Task: estimate the r²SCAN result for an O atom (bonded to 2 Ga and 1 Zn; 3.30 Å from the defect) at interstitial H (charge +1; as a hydroxyl; nearest metals Ga at 2.3 Å, Zn at 2.4 Å, Ga at 2.5 Å, Ga at 2.5 Å and Zn at 2.6 Å) in amorphous Ga-Zn-O with Ga:Zn = 2:1 (remark: not checked against measurements; a learned potential made the glass; without the cell's charged background, about 0.2 eV higher per unit of positive charge; with the core hole its sign may differ).
Answer: initial-state contribution to the O 1s binding energy shift from the average over O atoms in the defect-free film -0.04 eV and defect-induced initial-state shift in the O 1s binding energy of the same atom 0.26 eV

Task: estimate the r²SCAN result for an O atom (bonded to 3 Ga; 3.70 Å from the defect) at interstitial H (charge +1; as a hydroxyl; nearest metals Ga at 2.4 Å, Ga at 2.5 Å, Ga at 2.5 Å, Zn at 3.0 Å and Ga at 3.1 Å) in amorphous Ga-Zn-O with Ga:Zn = 5:1 (remark: not checked against measurements; a learned potential made the glass; without the cell's charged background, about 0.2 eV higher per unit of positive charge; with the core hole its sign may differ).
Answer: initial-state contribution to the O 1s binding energy shift from the average over O atoms in the defect-free film 0.55 eV and defect-induced initial-state shift in the O 1s binding energy of the same atom 0.08 eV

Task: estimate the r²SCAN result for an O atom (bonded to 3 Ga; 2.70 Å from the defect) at interstitial H (charge -1; as a hydroxyl; nearest metals Ga at 2.4 Å, In at 2.8 Å, Ga at 2.9 Å, Ga at 3.1 Å and Ga at 3.4 Å) in amorphous In-Ga oxide (In:Ga = 1:2) (remark: not checked against measurements; a learned potential made the glass; metals trap two of the electrons, and in HSE06 such forms are almost never as stable as charge +1; without the cell's charged background, about 0.2 eV higher per unit of positive charge; with the core hole its sign may differ).
Answer: initial-state contribution to the O 1s binding energy shift from the average over O atoms in the defect-free film 0.18 eV and defect-induced initial-state shift in the O 1s binding energy of the same atom 0.08 eV

Q: What does r²SCAN give for an O atom (bonded to 2 In and 2 Zn; to 1 In and 2 Zn without the defect; 2.99 Å from the defect) at an O vacancy (charge 0; the missing O was bonded to 1 In and 3 Zn; nearest metals In at 1.4 Å, Zn at 1.9 Å, Zn at 2.0 Å, Zn at 2.2 Å and Zn at 3.2 Å) in amorphous In-Ga-Zn-O (In:Ga:Zn = 2:1:3) (remark: not checked against measurements; a learned potential made the glass; with the core hole its sign may differ)?
A: The initial-state contribution to the O 1s binding energy shift from the average over O atoms in the defect-free film is -0.20 eV and the defect-induced initial-state shift in the O 1s binding energy of the same atom is 0.04 eV.

Q: What does r²SCAN give for an O atom (neighbours Zn at 1.96 Å (which has 4 O), Zn at 2.01 Å (4 O), Zn at 2.09 Å (3 O), In at 2.11 Å (5 O); 2.73 Å from the defect) at an O vacancy holding one H (charge -1; as H on metal; the missing O was bonded to 2 In and 2 Zn; nearest metals Zn at 1.8 Å, In at 1.8 Å, Zn at 2.3 Å, In at 2.3 Å and Zn at 3.3 Å) in amorphous In-Zn-O with In:Zn = 2:1 (remark: not checked against measurements; a learned potential made the glass; the structure isn't a minimum in HSE06; it may ionize in a larger cell; metals trap two of the electrons, and in HSE06 such forms are almost never as stable as charge +1; without the cell's charged background, about 0.2 eV higher per unit of positive charge; with the core hole its sign may differ)?
A: The initial-state contribution to the O 1s binding energy shift from the average over O atoms in the defect-free film is 0.10 eV and the defect-induced initial-state shift in the O 1s binding energy of the same atom is 0.34 eV.

Q: What does r²SCAN give for an O atom (bonded to 4 In; 3.82 Å from the defect) at interstitial H (charge -1; as a hydroxyl; nearest metals In at 2.6 Å, In at 2.7 Å, In at 2.7 Å, In at 2.9 Å and In at 2.9 Å) in In₂O₃ in the amorphous state (remark: not checked against measurements; a learned potential made the glass; metals trap two of the electrons, and in HSE06 such forms are almost never as stable as charge +1; includes a lasting rearrangement of the glass; without the cell's charged background, about 0.2 eV higher per unit of positive charge; with the core hole its sign may differ)?
A: The initial-state contribution to the O 1s binding energy shift from the average over O atoms in the defect-free film is 0.37 eV and the defect-induced initial-state shift in the O 1s binding energy of the same atom is -0.07 eV.

Task: estimate the r²SCAN result for an O atom (bonded to 3 In and 1 Ga; 3.08 Å from the defect) at interstitial H (charge -1; as a hydroxyl; nearest metals Ga at 2.3 Å, In at 2.3 Å, In at 2.6 Å, In at 2.9 Å and Ga at 2.9 Å) in amorphous In-Ga-Zn-O (In:Ga:Zn = 3:2:1) (remark: not checked against measurements; a learned potential made the glass; it may ionize in a larger cell; metals trap two of the electrons, and in HSE06 such forms are almost never as stable as charge +1; without the cell's charged background, about 0.2 eV higher per unit of positive charge; with the core hole its sign may differ).
Answer: initial-state contribution to the O 1s binding energy shift from the average over O atoms in the defect-free film -0.21 eV and defect-induced initial-state shift in the O 1s binding energy of the same atom -0.14 eV

Task: estimate the r²SCAN result for an O atom (bonded to 3 In and 1 Zn; 3.52 Å from the defect) at an O vacancy (charge +2; the missing O was bonded to 3 In and 1 Zn; nearest metals Zn at 2.1 Å, In at 2.4 Å, In at 2.5 Å, In at 2.6 Å and In at 3.1 Å) in amorphous In-Zn-O with In:Zn = 5:1 (remark: not checked against measurements; a learned potential made the glass; without the cell's charged background, about 0.2 eV higher per unit of positive charge; with the core hole its sign may differ).
Answer: initial-state contribution to the O 1s binding energy shift from the average over O atoms in the defect-free film -0.17 eV and defect-induced initial-state shift in the O 1s binding energy of the same atom -0.02 eV

Task: estimate the r²SCAN result for an O atom (bonded to 2 Ga and 1 Zn; to 2 Ga and 2 Zn without the defect; 3.88 Å from the defect) at an O vacancy (charge 0; the missing O was bonded to 4 Zn; nearest metals Zn at 1.5 Å, Zn at 1.6 Å, Zn at 1.9 Å, Zn at 2.2 Å and Zn at 3.1 Å) in amorphous Ga-Zn-O with Ga:Zn = 1:2 (remark: not checked against measurements; a learned potential made the glass; with the core hole its sign may differ).
Answer: initial-state contribution to the O 1s binding energy shift from the average over O atoms in the defect-free film 0.04 eV and defect-induced initial-state shift in the O 1s binding energy of the same atom -0.05 eV

Q: What does r²SCAN give for an O atom (bonded to 4 Zn; 3.22 Å from the defect) at interstitial H (charge -1; as a hydroxyl; nearest metals Zn at 2.4 Å, Ga at 2.4 Å, Zn at 2.5 Å, Zn at 2.6 Å and Ga at 2.6 Å) in amorphous In-Ga-Zn-O (In:Ga:Zn = 1:3:6) (remark: not checked against measurements; a learned potential made the glass; metals trap two of the electrons, and in HSE06 such forms are almost never as stable as charge +1; includes a lasting rearrangement of the glass; without the cell's charged background, about 0.2 eV higher per unit of positive charge; with the core hole its sign may differ)?
A: The initial-state contribution to the O 1s binding energy shift from the average over O atoms in the defect-free film is -0.21 eV and the defect-induced initial-state shift in the O 1s binding energy of the same atom is -0.67 eV.

Task: estimate the r²SCAN result for an O atom (bonded to 1 In, 1 Ga and 1 Zn; 2.51 Å from the defect) at interstitial H (charge +1; as a hydroxyl; nearest metals Zn at 2.4 Å, Zn at 2.5 Å, Zn at 2.7 Å, Zn at 2.8 Å and Ga at 3.1 Å) in amorphous In-Ga-Zn oxide (In:Ga:Zn = 3:1:2) (remark: not checked against measurements; a learned potential made the glass; without the cell's charged background, about 0.2 eV higher per unit of positive charge; with the core hole its sign may differ).
Answer: initial-state contribution to the O 1s binding energy shift from the average over O atoms in the defect-free film 0.15 eV and defect-induced initial-state shift in the O 1s binding energy of the same atom 0.01 eV

Task: estimate the r²SCAN result for an O atom (bonded to 1 Ga and 3 Zn; 2.78 Å from the defect) at interstitial H (charge -1; as a hydroxyl; nearest metals Zn at 2.5 Å, Zn at 2.7 Å, Zn at 2.8 Å, Zn at 2.8 Å and Ga at 3.0 Å) in amorphous In-Ga-Zn-O (In:Ga:Zn = 1:1:4) (remark: not checked against measurements; a learned potential made the glass; metals trap two of the electrons, and in HSE06 such forms are almost never as stable as charge +1; without the cell's charged background, about 0.2 eV higher per unit of positive charge; with the core hole its sign may differ).
Answer: initial-state contribution to the O 1s binding energy shift from the average over O atoms in the defect-free film 0.08 eV and defect-induced initial-state shift in the O 1s binding energy of the same atom 0.22 eV